crystal	space group	system	theory	remark	result
Cr3Fe4	I4/mmm	-	r2SCAN + SOC	-	magnetocrystalline anisotropy constant -1.94 MJ/m³; magnetocrystalline anisotropy energy -0.15 meV per magnetic atom
CeCu2Al5	Immm	-	r2SCAN	-	real dielectric function ε1(633 nm) 2.9; absorptive part ε2 of the complex permittivity for 633 nm light 33
Ba4VN4	P-1	holes	HSE06 + SOC	-	thermopower at 900 K for a doping level of 1e+18 cm⁻³ 1 μV K⁻¹
La2P3N7	C2/c	-	r2SCAN	-	polaronic electron mass 2.6 m_e
ordered Zr0.5Ti0.5O2	P2/c	point defect Nb_Zr	r2SCAN with HSE06 band edges	further charges may be stable	ε(+/0) − Ev 3.59 eV; donor ionization energy (+/0) 1.15 eV
LaY7O12	C2/c	point defect O_i, at the allowed chemical potentials that minimize its formation energy	r2SCAN with HSE06 band edges	-	E_form (EF at midgap) -0.04 eV
Fe2Pd9Zn	P4/mmm	-	r2SCAN + SOC	-	orbital magnetic moment of iron with spins along the a axis 0.061 Bohr magnetons
PbHgTi2O6	C2/c	-	r2SCAN	-	electric field gradient (EFG) Vzz at mercury nuclei -56.4 ×10²¹ V/m²; quadrupole asymmetry parameter for mercury 0.14; unsigned quadrupole coupling constant (QCC) of Hg 528 MHz; Hg NQR frequency ν_NQR (highest line) 265 MHz
LaY2MgC	P4/mmm	-	r2SCAN	-	formation energy relative to the convex hull 76 meV atom⁻¹; atomization energy per atom 4.52 eV per atom; DOS(EF) 0.52 per eV per atom; bare linear specific-heat coefficient γb 6.10 mJ/(mol K²); ρ 4.40 g/cm^3
CaOsSi	P4/nmm	-	r2SCAN	-	unsigned quadrupole coupling constant (QCC) of Os 680 MHz; Os NQR frequency ν_NQR (highest line) 340 MHz
BiSnBS4	P21	-	r2SCAN+rVV10 and r2SCAN	-	effective mass of the hole polaron 3.1 m_e
AuSn3P	P21/m	-	r2SCAN+rVV10	-	electric field gradient (EFG) Vzz at gold nuclei -15.5 ×10²¹ V/m²; quadrupole asymmetry parameter for gold 0.29; unsigned quadrupole coupling constant (QCC) of Au 205 MHz; Au NQR frequency ν_NQR (highest line) 104 MHz
LaAu3Ga7	R-3c	-	r2SCAN	-	electric field gradient (EFG) Vzz at gold nuclei -8.84 ×10²¹ V/m²; quadrupole asymmetry parameter for gold 0.24
I41md NbP (001)/I4/m Nb4N5 (001)	-	-	r2SCAN+rVV10	the work of separation and contact potential missed their lab checks	work of separation (WoS) 1.72 J/m²; CPD 1.47 eV
PdPt2F9	C2	-	r2SCAN	-	hole mass 4° off [10−1] 9.9 m_e; hole effective mass along b 32 m_e; hole mass 6° off [101] 43 m_e
SrPd3AuIn	P-6m2	-	r2SCAN	-	quadrupole asymmetry parameter for palladium 0.03